We ran HSE on Cu2AgSbSe4 (I-42m) and found that its ΔEf is -0.26 eV per atom.
We ran r²SCAN on Hf4NaN5 (I4/m) and found that its ΔEf is -1.78 eV per atom.